- amorphous oxide of Ga and Zn in the atomic ratio 2:1, O atom (neighbours Ga at 1.90 Å (which has 4 O), Ga at 1.90 Å (4 O), Ga at 1.95 Å (4 O); 2.37 Å from the defect) at an O vacancy (charge +2; the missing O was bonded to 2 Ga and 2 Zn; nearest metals Ga at 2.2 Å, Zn at 2.4 Å, Ga at 2.4 Å, Zn at 2.7 Å and Zn at 2.8 Å): r2SCAN with half a core hole (remark: such values missed their lab check; a learned potential made the glass) shift of the onset of the O K-edge absorption (relative to the same atom without the defect) -0.01 eV, shift of the centroid of the O K-edge absorption (relative to the same atom without the defect) -0.06 eV
- a-In–Ga–Zn–O with cation ratio In:Ga:Zn = 2:3:1, O atom (neighbours Ga at 1.86 Å (which has 4 O), Ga at 1.91 Å (4 O), In at 2.10 Å (5 O); 1.48 Å from the defect) at an O vacancy (charge +2; the missing O was bonded to 1 In and 2 Ga; nearest metals Ga at 1.9 Å, In at 2.0 Å, Ga at 2.2 Å, In at 2.9 Å and Ga at 3.6 Å): r2SCAN with half a core hole (remark: such values missed their lab check; a learned potential made the glass; includes a lasting rearrangement of the glass) shift of the onset of the O K-edge absorption (relative to the same atom without the defect) 0.51 eV, shift of the centroid of the O K-edge absorption (relative to the same atom without the defect) 0.39 eV